With GGA-PBEsol, we obtain for ordered Ac$_{2}$Se$_{1.5}$S$_{0.5}$Te [Cm, no. 8] (under uniaxial strain of +0.5% in the [010] direction) (remark: without LO-TO splitting) a highest optical phonon frequency at Γ of 227 cm^-1.
Calculations on Al$_{3}$Co$_{2}$Cu [P4/mmm, no. 123] (in the AgCo$_{2}$Al$_{3}$ lattice) with PET-OMat-S (machine-learned potential) (remark: without LO-TO splitting) yield a highest optical phonon frequency at Γ of 313 cm^-1.
With GGA-PBEsol, we obtain for WV$_{3}$ [Fm$\bar{3}$m, no. 225] (remark: without LO-TO splitting) a highest optical phonon frequency at Γ of 287 cm^-1.
Calculations on ordered Cs$_{0.25}$Rb$_{0.75}$Sr$_{0.5}$Ca$_{0.5}$As [Fmm2, no. 42] (at p = 1 GPa) with GGA-PBEsol (remark: without LO-TO splitting) yield a highest optical phonon frequency at Γ of 212 cm^-1.